Calculated properties

crystal; space group; case; functional; result
GeSSe; P3m1; Sb_Ge center, sublattice concentration 1/9; r2SCAN+D3(BJ); "cell length a 3.528 angstrom; c lattice constant 6.040 angstrom; mean dopant-site bond length (CN = 6) 2.600 angstrom; ΔV/V (per-atom volumes) 2.501 %"
AlInYN3; P3m1; C_N center (next to 3 Al and 3 Y), sublattice concentration 1/12; PBE; "cell length a 3.285 angstrom; c lattice constant 7.845 angstrom; mean dopant-site bond length (CN = 6) 2.316 angstrom; ΔV/V (per-atom volumes) 1.110 %"
MoTaSe4; P-6m2; As_Se center (next to 3 Mo), sublattice concentration 1/16; PBE+D3(BJ); "cell length a 3.357 angstrom; c lattice constant 12.48 angstrom; mean dopant-site bond length (CN = 3) 2.545 angstrom; ΔV/V (per-atom volumes) -1.015 %"
Ta2PbLi2O7; I4/mmm; Zn_Li center, sublattice concentration 1/4; PBEsol; "cell length a 3.982 angstrom; c lattice constant 18.02 angstrom; mean dopant-site bond length (CN = 4) 2.007 angstrom; ΔV/V (per-atom volumes) 0.620 %"
Mg2SSe; P3m1; Bi_S center (site 1 of 2), sublattice concentration 1/8; r2SCAN; "cell length a 4.130 angstrom; c lattice constant 13.60 angstrom; mean dopant-site bond length (CN = 4) 2.787 angstrom; ΔV/V (per-atom volumes) 3.210 %"
Y2Se2HI; Pmm2; Br substituting for Se (10-fold site), 1 in 8; PBEsol; "cell length a 3.762 angstrom; lattice parameter b 3.882 angstrom; c lattice constant 9.563 angstrom; mean dopant-site bond length (CN = 10) 2.967 angstrom; ΔV/V (per-atom volumes) 0.068 %"
WP; -; film with its surfaces parallel to the (100) planes, thickness: approx. 9 Å; PBE; "cell length a 3.270 angstrom; lattice parameter b 6.249 angstrom; average nearest-neighbor distance 2.451 angstrom; out-of-plane distance between the outermost atoms 7.493 angstrom"
HgCr6Ge; Pm-3; -; PBEsol; "cell length a 4.640 angstrom; density 9.728 g/cc; average nearest-neighbor distance 2.211 angstrom; mean Hg–neighbor distance (12 nearest neighbors) 2.649 angstrom"
Mg2ZnO3; Immm; -; PBE; "cell length a 3.029 angstrom; lattice parameter b 4.275 angstrom; c lattice constant 9.071 angstrom; density 4.579 g/cc; average nearest-neighbor distance 2.125 angstrom; shortest nearest-neighbor distance 2.120 angstrom"
Pd2SrAs2; P4/nmm; -; PBEsol; "cell length a 4.390 angstrom; c lattice constant 10.10 angstrom; density 7.686 g/cc; average nearest-neighbor distance 2.675 angstrom; shortest nearest-neighbor distance 2.478 angstrom"
Sn2SSeTe2; P3m1; Bi_Te center (site 1 of 2), sublattice concentration 1/8; PBE+D3(BJ); "cell length a 3.905 angstrom; c lattice constant 12.73 angstrom; mean dopant-site bond length (CN = 3) 2.972 angstrom; ΔV/V (per-atom volumes) 2.479 %"
ScOs2; P63/mmc; Zr substituting for Sc, 25% Zr; r2SCAN; "cell length a 5.174 angstrom; c lattice constant 8.593 angstrom; mean dopant-site bond length (CN = 16) 3.085 angstrom; ΔV/V (per-atom volumes) 0.318 %"